Relaxed structures from a DFT study of the reaction O-H* + In(acac)3 → O-In(acac)2* + Hacac (first ligand exchange) on hydroxylated β-Ga2O3(010), with 5.8 terminal OH and 5.8 bridging OH per nm²

They can include metastable forms and reference structures, such as a clean host or a free molecule. Learned potentials proposed many of the starting structures, and made any amorphous part.

A slab (Ga48H32O88), relaxed in r2SCAN+rVV10 with the first 64 atoms held:
168
Lattice="11.595 0 0 -2.9132 11.8541 0 0 0 30" pbc="T T F"
H 0.086 2.013 6
H 5.876 2.017 6.003
H 3.481 5.823 6.08
H 9.279 5.826 6.08
H 0.776 6.104 6.14
H 6.575 6.106 6.142
H 3.143 9.469 6.338
H 8.938 9.467 6.337
O 2.661 6.245 6.366
O 8.458 6.245 6.366
O -0.102 5.953 6.536
O 5.697 5.956 6.538
O 8.56 10.249 6.75
O 2.764 10.25 6.752
O -0.211 1.915 6.909
O 5.583 1.913 6.912
H -0.789 7.461 7.334
H 5.008 7.463 7.335
H 4.661 0.448 7.402
H 10.461 0.448 7.402
H -1.98 11.414 7.382
H 3.818 11.414 7.382
H 4.384 3.201 7.571
H 10.173 3.206 7.567
Ga 0.117 4.928 8.009
Ga 5.914 4.929 8.009
Ga 2.827 6.977 7.999
Ga 8.624 6.977 8
O 1.466 0.061 8.066
O 7.262 0.062 8.067
O -1.32 7.886 8.054
O 4.476 7.888 8.054
O 1.3 11.826 8.138
O 7.098 11.827 8.137
O 1.547 3.789 8.156
O 7.344 3.789 8.156
O 4.306 3.982 8.152
O 10.102 3.982 8.155
O 1.374 8.075 8.206
O 7.172 8.075 8.206
Ga 1.709 9.922 8.244
Ga 7.506 9.922 8.244
Ga 1.116 1.959 8.26
Ga 6.912 1.959 8.261
Ga 2.921 4.041 9.534
Ga 8.717 4.042 9.535
Ga 4.236 1.048 9.644
Ga 10.034 1.049 9.644
O 2.686 2.036 9.598
O 8.483 2.036 9.598
O 0.06 5.902 9.586
O 5.857 5.903 9.587
O 2.857 5.961 9.554
O 8.654 5.961 9.554
Ga -0.03 7.827 9.558
Ga 5.768 7.827 9.558
O 0.17 9.834 9.603
O 5.967 9.835 9.604
Ga -1.381 10.825 9.586
Ga 4.416 10.825 9.586
O 2.834 9.941 9.747
O 8.632 9.941 9.747
O 0.026 1.931 9.768
O 5.823 1.93 9.769
O 9.948 3.979 11.047
O -1.292 7.885 11.039
O 4.507 7.877 11.043
O 1.542 3.849 11.135
O 7.34 3.848 11.13
O 4.15 3.982 11.052
Ga -0.034 4.839 11.069
Ga 5.763 4.843 11.076
Ga 2.897 7.003 11.07
Ga 8.698 7.005 11.071
O 1.33 8.016 11.138
O 7.128 8.011 11.141
O 4.276 0.049 11.188
O 10.073 0.046 11.187
Ga 1.33 1.871 11.221
Ga 7.127 1.87 11.214
Ga 1.546 9.993 11.211
Ga 7.347 9.99 11.215
O -1.404 11.815 11.156
O 4.396 11.814 11.154
Ga 2.987 4.045 12.572
Ga 8.782 4.048 12.559
O 0.045 5.905 12.569
O 5.847 5.892 12.589
O 2.813 5.962 12.589
O 8.618 5.965 12.589
Ga -0.127 7.823 12.566
Ga 5.673 7.809 12.57
O 0.088 9.81 12.647
O 5.893 9.792 12.648
Ga 4.35 1.064 12.732
Ga 10.158 1.06 12.732
O 0.175 1.922 12.745
O 5.966 1.929 12.74
O 2.776 2.062 12.655
O 8.577 2.055 12.653
O 2.703 9.942 12.744
Ga -1.483 10.817 12.714
Ga 4.322 10.799 12.701
O 8.501 9.942 12.753
O 4.283 4 14.02
O 10.092 4.002 14
O -1.421 7.856 14.016
O 4.385 7.852 14.02
O 7.451 3.912 14.148
Ga 0.082 4.894 14.087
Ga 5.878 4.869 14.111
Ga 2.793 6.977 14.121
Ga 8.596 6.958 14.135
O 1.233 7.956 14.15
Ga 7.227 1.886 14.22
O 1.634 3.911 14.177
O 7.039 7.941 14.178
Ga 1.435 9.971 14.228
Ga 7.238 9.958 14.242
O 4.381 11.817 14.243
O 10.064 0.035 14.257
O 4.277 0.05 14.265
Ga 1.42 1.9 14.261
O -1.433 11.832 14.263
Ga 3.205 4.014 15.544
Ga 8.999 3.998 15.506
Ga 5.496 7.832 15.536
Ga -0.305 7.857 15.526
O 5.86 2.017 15.634
O 2.799 2.169 15.621
O 8.567 2.165 15.638
O 5.881 5.923 15.635
O 0.09 5.959 15.606
O 0.043 9.702 15.587
O 5.835 9.69 15.596
O 0.028 1.961 15.654
O 2.824 5.923 15.656
O 8.647 5.89 15.673
O 2.739 9.882 15.735
Ga 10.005 1.031 15.819
Ga 4.243 1.069 15.826
O 8.539 9.91 15.752
Ga -1.4 10.814 15.812
Ga 4.388 10.798 15.791
H -0.039 2.747 16.228
H 5.391 5.433 16.347
H -0.365 5.473 16.333
H 3.36 6.425 16.336
H 9.177 6.399 16.356
H 2.202 10.305 16.445
H 6.34 2.058 16.472
H 8.002 10.323 16.471
O 10.319 4.04 16.864
O 4.373 4.136 16.99
O -1.366 7.527 17.015
O 4.432 7.526 17.027
O 4.48 0.025 17.285
O 7.286 11.852 17.286
H -1.761 8.306 17.416
H 4.033 8.314 17.404
O -1.201 11.549 17.441
O 4.47 11.658 17.375
H 0.917 0.158 17.729
H 0.692 11.732 17.689
H 6.417 11.709 17.695
H 3.58 11.786 17.734
H 10.015 4.027 17.775
H 3.971 4.459 17.801

A slab (C10Ga48H45InO92), relaxed in r2SCAN+rVV10 with the first 64 atoms held:
196
Lattice="11.595 0 0 -2.9132 11.8541 0 0 0 30" pbc="T T F"
H 0.086 2.013 6
H 5.876 2.017 6.003
H 3.481 5.823 6.08
H 9.279 5.826 6.08
H 0.776 6.104 6.14
H 6.575 6.106 6.142
H 3.143 9.469 6.338
H 8.938 9.467 6.337
O 2.661 6.245 6.365
O 8.458 6.245 6.366
O -0.102 5.953 6.536
O 5.697 5.956 6.537
O 2.764 10.25 6.752
O 8.56 10.249 6.75
O -0.211 1.915 6.909
O 5.583 1.913 6.912
H -0.789 7.461 7.335
H 5.008 7.463 7.335
H 4.661 0.448 7.402
H 10.461 0.448 7.402
H -1.98 11.414 7.382
H 3.818 11.414 7.382
H 4.384 3.201 7.571
H 10.173 3.206 7.567
Ga 0.117 4.928 8.009
Ga 5.914 4.929 8.009
Ga 2.827 6.977 7.999
Ga 8.624 6.977 8
O 1.466 0.061 8.066
O 7.263 0.061 8.067
O -1.32 7.886 8.054
O 4.477 7.888 8.054
O 1.3 11.826 8.139
O 7.098 11.827 8.137
O 1.547 3.789 8.156
O 7.344 3.789 8.156
O 4.306 3.982 8.152
O 10.102 3.982 8.155
O 1.374 8.075 8.207
O 7.172 8.075 8.207
Ga 1.709 9.922 8.244
Ga 7.506 9.922 8.243
Ga 1.116 1.959 8.26
Ga 6.912 1.959 8.261
Ga 2.921 4.041 9.534
Ga 8.717 4.042 9.535
Ga 4.236 1.048 9.645
Ga 10.034 1.049 9.644
O 2.686 2.036 9.598
O 8.483 2.036 9.598
O 0.06 5.902 9.586
O 5.857 5.903 9.587
O 2.857 5.961 9.554
O 8.654 5.961 9.555
Ga -0.029 7.827 9.558
Ga 5.768 7.827 9.558
O 0.17 9.835 9.603
O 5.967 9.835 9.604
Ga -1.381 10.825 9.586
Ga 4.416 10.825 9.586
O 2.834 9.941 9.747
O 8.632 9.941 9.747
O 0.026 1.931 9.768
O 5.823 1.93 9.769
O 9.95 3.981 11.046
O -1.291 7.887 11.039
O 4.508 7.873 11.043
O 1.542 3.85 11.141
O 7.341 3.851 11.126
O 4.149 3.987 11.054
Ga -0.034 4.841 11.074
Ga 5.764 4.846 11.081
Ga 2.898 7 11.074
Ga 8.699 7.007 11.068
O 1.328 8.013 11.137
O 7.13 8.01 11.14
O 4.394 11.816 11.148
O 4.272 0.045 11.185
O 10.076 0.047 11.188
Ga 1.328 1.874 11.223
Ga 7.128 1.872 11.212
Ga 1.547 9.988 11.206
Ga 7.346 9.99 11.217
O -1.404 11.817 11.157
O 8.578 2.061 12.643
Ga 2.992 4.048 12.579
Ga 8.781 4.051 12.557
O 0.045 5.908 12.574
O 5.85 5.892 12.595
O 2.812 5.967 12.599
O 8.619 5.966 12.585
Ga -0.129 7.823 12.566
Ga 5.678 7.808 12.572
O 5.897 9.789 12.64
Ga 4.35 1.065 12.719
Ga 10.153 1.06 12.733
O 5.958 1.939 12.734
O 2.775 2.063 12.659
O 0.086 9.809 12.656
O 2.7 9.929 12.732
Ga -1.485 10.821 12.714
Ga 4.321 10.787 12.684
O 0.175 1.92 12.753
O 8.504 9.941 12.756
O 4.282 3.99 14.028
O 10.097 4.013 13.997
O -1.43 7.861 14.016
O 4.4 7.852 14.017
O 7.44 3.915 14.145
Ga 0.082 4.91 14.101
Ga 5.867 4.88 14.128
Ga 2.801 6.997 14.127
Ga 8.59 6.953 14.132
Ga 7.226 1.893 14.211
O 1.625 3.915 14.197
O 1.218 7.948 14.154
O 7.046 7.948 14.186
Ga 1.432 9.96 14.221
Ga 7.243 9.956 14.248
O 4.381 11.82 14.202
O 4.281 0.035 14.251
O 10.081 0.028 14.254
Ga 1.419 1.906 14.266
O -1.423 11.832 14.268
Ga 8.996 3.993 15.5
Ga -0.333 7.858 15.532
O 2.818 2.168 15.611
O 8.6 2.165 15.59
Ga 3.196 4.024 15.563
O 5.864 5.937 15.649
O 0.081 5.968 15.636
Ga 5.487 7.856 15.554
O 0.057 9.698 15.627
O 5.847 9.708 15.594
O 2.806 9.802 15.621
O 0.054 1.931 15.705
O 5.94 1.962 15.713
O 2.839 5.937 15.652
O 8.64 5.877 15.663
Ga 10.006 1.016 15.82
Ga 4.288 1.095 15.764
O 8.549 9.931 15.79
Ga -1.385 10.82 15.815
Ga 4.397 10.824 15.771
H -0.085 2.767 16.199
H 6.496 1.512 16.405
H -0.368 5.479 16.364
H 5.357 5.468 16.365
H 3.364 6.406 16.359
H 9.162 6.393 16.35
H 2.37 9.809 16.488
H 8.004 10.361 16.495
O 10.319 4.03 16.86
O 4.25 4.283 17.049
O -1.455 7.564 16.996
O 4.458 7.566 17.052
O 7.265 0.043 17.184
H -1.982 8.337 17.223
O 4.278 0.202 17.35
O 7.2 11.851 17.305
H 1.751 7.595 17.374
O -1.22 11.628 17.429
H 1.082 0.515 17.508
H 4.615 3.505 17.49
H 6.999 4.284 17.508
H 4.111 8.337 17.519
H 3.331 0.052 17.609
H 6.274 11.729 17.593
H 10.016 3.77 17.735
C 1.573 7.634 18.452
C 7.101 4.256 18.598
O 2.741 9.68 18.56
H 0.606 7.191 18.675
O 6.02 2.179 18.8
In 3.026 11.851 18.762
H 8.001 4.796 18.892
H 2.374 7.035 18.896
C 1.683 9.048 18.935
H 6.221 4.775 18.984
C 7.094 2.824 19.051
C 8.233 2.313 19.684
C 0.666 9.564 19.737
H 9.05 3.006 19.842
H -0.177 8.913 19.916
H 10.345 0.169 20.008
O 7.573 0.066 20.144
C 8.423 1.011 20.18
C 0.619 10.833 20.336
O 1.515 11.733 20.255
H 1.736 0.062 20.554
C 9.751 0.661 20.785
H 10.297 1.536 21.133
C -0.589 11.207 21.143
H -1.216 10.351 21.382
H 6.698 11.805 21.599
H -0.277 11.718 22.053

A slab (C10Ga48H45InO92), relaxed in r2SCAN+rVV10 with the first 64 atoms held:
196
Lattice="11.595 0 0 -2.9132 11.8541 0 0 0 30" pbc="T T F"
H 0.086 2.013 6
H 5.876 2.017 6.003
H 3.481 5.823 6.08
H 9.279 5.826 6.08
H 0.776 6.104 6.14
H 6.575 6.106 6.142
H 3.143 9.469 6.338
H 8.938 9.467 6.337
O 2.661 6.245 6.365
O 8.458 6.245 6.366
O -0.102 5.953 6.536
O 5.697 5.956 6.537
O 2.764 10.25 6.752
O 8.56 10.249 6.75
O -0.211 1.915 6.909
O 5.583 1.913 6.912
H -0.789 7.461 7.335
H 5.008 7.463 7.335
H 4.661 0.448 7.402
H 10.461 0.448 7.402
H -1.98 11.414 7.382
H 3.818 11.414 7.382
H 4.384 3.201 7.571
H 10.173 3.206 7.567
Ga 0.117 4.928 8.009
Ga 5.914 4.929 8.009
Ga 2.827 6.977 7.999
Ga 8.624 6.977 8
O 1.466 0.061 8.066
O 7.263 0.061 8.067
O -1.32 7.886 8.054
O 4.477 7.888 8.054
O 1.3 11.826 8.139
O 7.098 11.827 8.137
O 1.547 3.789 8.156
O 7.344 3.789 8.156
O 4.306 3.982 8.152
O 10.102 3.982 8.155
O 1.374 8.075 8.207
O 7.172 8.075 8.207
Ga 1.709 9.922 8.244
Ga 7.506 9.922 8.243
Ga 1.116 1.959 8.26
Ga 6.912 1.959 8.261
Ga 2.921 4.041 9.534
Ga 8.717 4.042 9.535
Ga 4.236 1.048 9.645
Ga 10.034 1.049 9.644
O 2.686 2.036 9.598
O 8.483 2.036 9.598
O 0.06 5.902 9.586
O 5.857 5.903 9.587
O 2.857 5.961 9.554
O 8.654 5.961 9.555
Ga -0.029 7.827 9.558
Ga 5.768 7.827 9.558
O 0.17 9.835 9.603
O 5.967 9.835 9.604
Ga -1.381 10.825 9.586
Ga 4.416 10.825 9.586
O 2.834 9.941 9.747
O 8.632 9.941 9.747
O 0.026 1.931 9.768
O 5.823 1.93 9.769
O 9.949 3.981 11.047
O -1.292 7.887 11.039
O 4.508 7.874 11.043
O 1.542 3.85 11.141
O 7.34 3.851 11.127
O 4.149 3.986 11.054
Ga -0.034 4.841 11.073
Ga 5.763 4.845 11.08
Ga 2.898 7 11.073
Ga 8.699 7.006 11.068
O 1.328 8.012 11.138
O 7.13 8.01 11.141
O 4.394 11.816 11.148
O 4.273 0.045 11.185
O 10.075 0.047 11.188
Ga 1.328 1.874 11.223
Ga 7.128 1.872 11.212
Ga 1.546 9.988 11.206
Ga 7.347 9.99 11.216
O -1.403 11.816 11.157
O 8.578 2.061 12.644
Ga 2.991 4.048 12.579
Ga 8.781 4.051 12.558
O 0.045 5.908 12.574
O 5.85 5.891 12.594
O 2.814 5.967 12.598
O 8.62 5.967 12.586
Ga -0.129 7.822 12.566
Ga 5.679 7.807 12.571
O 5.897 9.789 12.641
Ga 4.35 1.064 12.72
Ga 10.153 1.06 12.733
O 5.959 1.939 12.735
O 2.775 2.062 12.659
O 0.086 9.809 12.656
O 2.701 9.93 12.733
Ga -1.484 10.821 12.715
Ga 4.321 10.788 12.685
O 0.176 1.918 12.752
O 8.505 9.942 12.755
O 4.284 3.991 14.028
O 10.095 4.013 13.997
O -1.427 7.862 14.018
O 4.401 7.852 14.017
O 7.44 3.914 14.147
Ga 0.082 4.907 14.098
Ga 5.868 4.881 14.127
Ga 2.803 6.996 14.126
Ga 8.591 6.955 14.133
Ga 7.225 1.893 14.212
O 1.628 3.916 14.192
O 1.221 7.947 14.154
O 7.045 7.947 14.184
Ga 1.434 9.96 14.222
Ga 7.242 9.955 14.244
O 4.382 11.819 14.203
O 4.281 0.035 14.253
O 10.08 0.028 14.255
Ga 1.42 1.905 14.265
O -1.421 11.831 14.272
Ga 8.997 3.993 15.502
Ga -0.327 7.856 15.532
O 2.817 2.17 15.611
O 8.598 2.165 15.593
Ga 3.197 4.025 15.562
O 5.865 5.936 15.649
O 0.083 5.965 15.633
Ga 5.489 7.856 15.553
O 0.061 9.698 15.626
O 5.851 9.708 15.598
O 2.809 9.803 15.621
O 0.05 1.939 15.69
O 5.938 1.957 15.716
O 2.84 5.938 15.653
O 8.641 5.879 15.665
Ga 10.009 1.02 15.817
Ga 4.284 1.095 15.765
O 8.549 9.92 15.776
Ga -1.387 10.813 15.816
Ga 4.4 10.824 15.772
H -0.072 2.764 16.202
H 6.497 1.504 16.405
H -0.367 5.478 16.362
H 5.356 5.466 16.363
H 3.367 6.407 16.358
H 9.162 6.392 16.353
H 2.377 9.797 16.491
H 8.004 10.338 16.486
O 10.314 4.032 16.866
O 4.252 4.283 17.048
O -1.434 7.556 17.004
O 4.461 7.565 17.053
O 7.268 0.045 17.185
O 10.139 0.011 17.31
H -1.934 8.335 17.269
O 4.265 0.208 17.356
H 1.749 7.583 17.392
H 4.618 3.504 17.486
H 7.006 4.287 17.5
H 4.111 8.338 17.515
O -1.237 11.574 17.453
H 3.323 0.061 17.627
H 0.96 0.344 17.62
H 6.306 11.738 17.613
H 10.008 3.778 17.741
C 1.592 7.622 18.473
C 7.093 4.262 18.592
O 2.74 9.681 18.552
H 0.632 7.172 18.713
O 6.016 2.181 18.794
In 3.024 11.852 18.757
H 7.986 4.806 18.897
H 2.405 7.029 18.903
C 7.086 2.83 19.049
H 6.203 4.776 18.963
C 1.7 9.037 18.954
C 8.222 2.324 19.693
C 0.699 9.543 19.781
H 9.036 3.018 19.854
H -0.131 8.881 19.986
O 7.565 0.075 20.149
H 10.315 0.127 20.088
C 8.409 1.025 20.196
O 1.528 11.728 20.263
C 0.65 10.815 20.374
H 1.757 0.018 20.637
C 9.727 0.681 20.827
H 10.291 1.563 21.127
C -0.541 11.175 21.213
H -1.147 10.312 21.477
H 9.564 0.026 21.682
H -0.211 11.698 22.111

A slab (C10Ga48H45InO92), relaxed in r2SCAN+rVV10 with the first 64 atoms held:
196
Lattice="11.595 0 0 -2.9132 11.8541 0 0 0 30" pbc="T T F"
H 0.086 2.013 6
H 5.876 2.017 6.003
H 3.481 5.823 6.08
H 9.279 5.826 6.08
H 0.776 6.104 6.14
H 6.575 6.106 6.142
H 3.143 9.469 6.338
H 8.938 9.467 6.337
O 2.661 6.245 6.365
O 8.458 6.245 6.366
O -0.102 5.953 6.536
O 5.697 5.956 6.537
O 2.764 10.25 6.752
O 8.56 10.249 6.75
O -0.211 1.915 6.909
O 5.583 1.913 6.912
H -0.789 7.461 7.335
H 5.008 7.463 7.335
H 4.661 0.448 7.402
H 10.461 0.448 7.402
H -1.98 11.414 7.382
H 3.818 11.414 7.382
H 4.384 3.201 7.571
H 10.173 3.206 7.567
Ga 0.117 4.928 8.009
Ga 5.914 4.929 8.009
Ga 2.827 6.977 7.999
Ga 8.624 6.977 8
O 1.466 0.061 8.066
O 7.263 0.061 8.067
O -1.32 7.886 8.054
O 4.477 7.888 8.054
O 1.3 11.826 8.139
O 7.098 11.827 8.137
O 1.547 3.789 8.156
O 7.344 3.789 8.156
O 4.306 3.982 8.152
O 10.102 3.982 8.155
O 1.374 8.075 8.207
O 7.172 8.075 8.207
Ga 1.709 9.922 8.244
Ga 7.506 9.922 8.243
Ga 1.116 1.959 8.26
Ga 6.912 1.959 8.261
Ga 2.921 4.041 9.534
Ga 8.717 4.042 9.535
Ga 4.236 1.048 9.645
Ga 10.034 1.049 9.644
O 2.686 2.036 9.598
O 8.483 2.036 9.598
O 0.06 5.902 9.586
O 5.857 5.903 9.587
O 2.857 5.961 9.554
O 8.654 5.961 9.555
Ga -0.029 7.827 9.558
Ga 5.768 7.827 9.558
O 0.17 9.835 9.603
O 5.967 9.835 9.604
Ga -1.381 10.825 9.586
Ga 4.416 10.825 9.586
O 2.834 9.941 9.747
O 8.632 9.941 9.747
O 0.026 1.931 9.768
O 5.823 1.93 9.769
O -1.29 7.885 11.039
O 4.509 7.878 11.038
O 1.542 3.849 11.138
O 7.342 3.851 11.132
O 4.153 3.984 11.052
O 9.951 3.987 11.05
Ga -0.031 4.849 11.085
Ga 5.766 4.847 11.086
Ga 2.898 7.008 11.062
Ga 8.699 7.007 11.065
O 1.327 8.011 11.139
O 7.129 8.012 11.139
O 4.269 0.047 11.187
O 10.074 0.049 11.188
Ga 1.327 1.876 11.217
Ga 7.124 1.874 11.217
Ga 1.545 9.991 11.21
Ga 7.343 9.992 11.212
O -1.406 11.819 11.153
O 4.394 11.818 11.151
O 8.577 2.068 12.649
Ga 2.996 4.046 12.573
Ga 8.789 4.054 12.569
O 0.049 5.906 12.596
O 5.848 5.893 12.603
O 2.814 5.961 12.575
O 8.615 5.968 12.581
Ga -0.13 7.821 12.571
Ga 5.678 7.81 12.562
O 5.891 9.798 12.643
Ga 4.357 1.056 12.728
Ga 10.147 1.062 12.731
O 5.963 1.935 12.745
O 2.781 2.058 12.654
O 0.09 9.804 12.652
O 2.695 9.941 12.729
O 8.501 9.943 12.748
Ga -1.479 10.809 12.7
Ga 4.312 10.799 12.697
O 0.168 1.925 12.75
O 4.285 4 14.031
O 10.09 4.012 14.011
O -1.435 7.875 14.007
O 4.382 7.85 13.995
Ga 0.076 4.907 14.136
Ga 2.788 6.981 14.095
Ga 8.584 6.968 14.117
Ga 1.427 1.908 14.23
Ga 7.241 1.907 14.226
O 1.627 3.91 14.172
O 7.43 3.92 14.173
Ga 5.866 4.898 14.15
O 1.223 7.954 14.175
O 7.03 7.956 14.167
Ga 1.44 9.956 14.245
Ga 7.235 9.962 14.229
O -1.403 11.83 14.241
O 4.404 11.836 14.213
O 4.302 0.03 14.267
O 10.099 0.038 14.26
Ga 3.176 4.009 15.549
Ga 8.998 4.025 15.539
Ga -0.36 7.855 15.545
Ga 5.461 7.883 15.522
O 2.823 2.154 15.596
O 8.646 2.178 15.596
O 2.784 5.907 15.611
O 8.587 5.91 15.645
O 0.037 9.703 15.621
O 5.868 9.718 15.609
O 2.834 9.866 15.596
O 5.953 1.955 15.73
O 0.04 5.97 15.665
O 5.808 5.981 15.676
Ga 10.055 1.043 15.818
Ga 4.299 1.089 15.779
O 0.118 1.96 15.76
O 8.547 9.914 15.78
Ga -1.395 10.823 15.788
Ga 4.418 10.855 15.793
H 2.913 9.074 16.159
H 9.099 6.42 16.342
H 6.508 1.527 16.436
H -0.48 5.459 16.357
H 5.284 5.495 16.373
H 3.228 6.382 16.353
H 0.684 1.571 16.462
H 7.979 10.353 16.46
O 4.163 7.783 16.865
O 4.218 4.314 17.041
O 10.128 4.295 16.996
O -1.529 7.624 16.978
H 9.486 8.388 17.072
O 7.3 0.048 17.223
H 10.644 3.513 17.216
O 1.497 0.017 17.289
O 10.172 0.008 17.307
O 4.248 0.246 17.39
H 4.595 3.555 17.506
H 6.913 4.244 17.451
H 1.671 7.668 17.471
H 6.337 11.764 17.622
H 3.327 0.139 17.696
H 4.216 8.299 17.678
H -2.23 11.72 17.791
C 7.135 4.236 18.523
C 1.473 7.721 18.545
H 8.087 4.731 18.698
H 0.484 7.318 18.745
O 6.027 2.179 18.786
O 2.757 9.691 18.771
In 3.033 11.852 18.788
C 7.114 2.816 19.007
H 6.323 4.794 18.997
H 2.237 7.094 19.014
C 1.627 9.138 19.015
C 8.25 2.31 19.65
H 9.086 2.99 19.745
C 0.554 9.729 19.692
H -0.337 9.127 19.797
H 10.285 0.05 20.2
O 7.558 0.089 20.192
C 8.413 1.033 20.207
C 0.543 10.994 20.298
O 1.493 11.841 20.269
H 1.787 0.425 20.524
C 9.718 0.7 20.874
H 10.316 1.582 21.091
C -0.679 11.432 21.051
H -1.419 10.64 21.153
H 9.528 0.137 21.788
H -0.384 11.794 22.037

A slab (C10Ga48H45InO92), relaxed in r2SCAN+rVV10 with the first 64 atoms held:
196
Lattice="11.595 0 0 -2.9132 11.8541 0 0 0 30" pbc="T T F"
H 0.086 2.013 6
H 5.876 2.017 6.003
H 3.481 5.823 6.08
H 9.279 5.826 6.08
H 0.776 6.104 6.14
H 6.575 6.106 6.142
H 3.143 9.469 6.338
H 8.938 9.467 6.337
O 2.661 6.245 6.366
O 8.458 6.245 6.366
O -0.102 5.953 6.536
O 5.697 5.956 6.538
O 8.56 10.249 6.75
O 2.764 10.25 6.752
O -0.211 1.915 6.909
O 5.583 1.913 6.912
H -0.789 7.461 7.334
H 5.008 7.463 7.335
H 4.661 0.448 7.402
H 10.461 0.448 7.402
H -1.98 11.414 7.382
H 3.818 11.414 7.382
H 4.384 3.201 7.571
H 10.173 3.206 7.567
Ga 0.117 4.928 8.009
Ga 5.914 4.929 8.009
Ga 2.827 6.977 7.999
Ga 8.624 6.977 8
O 1.466 0.061 8.066
O 7.262 0.062 8.067
O -1.32 7.886 8.054
O 4.476 7.888 8.054
O 1.3 11.826 8.138
O 7.098 11.827 8.137
O 1.547 3.789 8.156
O 7.344 3.789 8.156
O 4.306 3.982 8.152
O 10.102 3.982 8.155
O 1.374 8.075 8.206
O 7.172 8.075 8.206
Ga 1.709 9.922 8.244
Ga 7.506 9.922 8.244
Ga 1.116 1.959 8.26
Ga 6.912 1.959 8.261
Ga 2.921 4.041 9.534
Ga 8.717 4.042 9.535
Ga 4.236 1.048 9.644
Ga 10.034 1.049 9.644
O 2.686 2.036 9.598
O 8.483 2.036 9.598
O 0.06 5.902 9.586
O 5.857 5.903 9.587
O 2.857 5.961 9.554
O 8.654 5.961 9.554
Ga -0.03 7.827 9.558
Ga 5.768 7.827 9.558
O 0.17 9.834 9.603
O 5.967 9.835 9.604
Ga -1.381 10.825 9.586
Ga 4.416 10.825 9.586
O 2.834 9.941 9.747
O 8.632 9.941 9.747
O 0.026 1.931 9.768
O 5.823 1.93 9.769
O -1.289 7.884 11.039
O 4.503 7.874 11.045
O 1.544 3.854 11.133
O 7.335 3.851 11.135
O 4.152 3.993 11.051
O 9.944 3.973 11.054
Ga -0.041 4.835 11.07
Ga 5.765 4.858 11.096
Ga 2.897 6.994 11.079
Ga 8.698 7.01 11.063
O 1.332 8.011 11.139
O 7.126 8.01 11.132
O 4.274 0.048 11.19
O 10.071 0.049 11.184
Ga 1.333 1.873 11.216
Ga 7.12 1.874 11.219
Ga 1.552 9.992 11.209
Ga 7.34 9.991 11.205
O -1.399 11.817 11.153
O 4.394 11.817 11.153
Ga 8.768 4.046 12.573
Ga 2.986 4.05 12.56
O 0.045 5.895 12.575
O 5.835 5.898 12.614
O 2.821 5.973 12.615
O 8.616 5.961 12.572
Ga -0.115 7.812 12.56
Ga 5.672 7.813 12.566
O 0.098 9.803 12.649
O 5.893 9.799 12.627
Ga 4.347 1.063 12.736
Ga 10.146 1.077 12.717
O 0.168 1.929 12.734
O 5.964 1.918 12.744
O 2.773 2.061 12.652
O 8.565 2.062 12.658
O 2.709 9.937 12.739
O 8.513 9.941 12.728
Ga -1.473 10.81 12.702
Ga 4.324 10.808 12.703
O 4.265 4.003 14.016
O 10.051 4.024 14.034
O -1.412 7.856 14.004
Ga 0.053 4.892 14.101
Ga 8.61 6.947 14.112
O 4.4 7.887 14.056
O 7.08 7.963 14.127
O 10.086 0.044 14.235
Ga 1.397 1.881 14.246
Ga 7.207 1.889 14.245
O 1.599 3.888 14.17
O 7.416 3.919 14.174
Ga 5.848 4.914 14.185
Ga 2.822 6.994 14.151
O 1.24 7.941 14.163
Ga 1.441 9.964 14.22
Ga 7.268 9.98 14.209
O 4.289 0.041 14.271
O -1.434 11.82 14.253
O 4.363 11.814 14.257
Ga 3.145 3.963 15.486
Ga 8.919 4.005 15.545
Ga 5.627 7.835 15.489
Ga -0.312 7.857 15.518
O 5.886 9.719 15.533
O 5.843 2.024 15.639
O 2.774 2.121 15.608
O 8.571 2.144 15.623
O 2.832 5.863 15.636
O 0.084 5.956 15.634
O 0.06 9.7 15.594
O 0.02 1.963 15.661
O 8.608 5.916 15.664
O 5.769 5.954 15.667
O 2.76 9.814 15.691
O 8.565 9.902 15.746
Ga 10.005 1.024 15.803
Ga 4.256 1.054 15.829
Ga 4.398 10.745 15.774
Ga -1.379 10.818 15.811
H -0.054 2.753 16.226
H -0.449 5.458 16.306
H 6.137 2.54 16.414
H 9.127 6.423 16.352
H 8.018 10.332 16.448
H 2.246 10.121 16.462
H 2.781 6.209 16.558
O 10.278 4.071 16.869
O -1.408 7.585 17.004
O 4.172 3.939 17.076
H -1.956 8.357 17.189
O 4.481 0.093 17.342
O 5.025 7.769 17.268
O 7.292 11.84 17.273
O 4.501 11.425 17.439
O -1.21 11.552 17.445
O 6.928 3.973 17.612
H 6.415 11.64 17.643
H 0.896 0.155 17.709
In 5.401 5.655 17.745
H 3.631 11.732 17.733
H 0.685 11.754 17.706
H 3.779 3.431 17.794
H 9.93 4.255 17.753
H 5.344 8.477 17.836
H 8.087 1.724 18.047
H 0.572 5.058 18.248
O 3.159 6.172 18.252
O 7.216 6.643 18.516
C 7.706 3.741 18.61
H 0.701 6.781 18.571
C 7.926 2.306 18.954
C 0.938 5.796 18.971
C 2.421 5.621 19.123
C 8.102 6.118 19.252
H 7.003 1.923 19.402
C 8.347 4.734 19.355
H 9.751 7.425 19.399
H 8.746 2.154 19.654
O 5.241 4.961 19.776
H 0.404 5.635 19.907
H 9.025 4.407 20.133
C 8.952 7.062 20.052
C 2.899 4.841 20.191
H 8.359 7.92 20.367
C 4.243 4.581 20.47
H 2.166 4.444 20.879
H 9.406 6.577 20.916
H 5.148 2.897 21.404
C 4.599 3.794 21.7
H 3.728 3.508 22.285
H 5.275 4.389 22.317
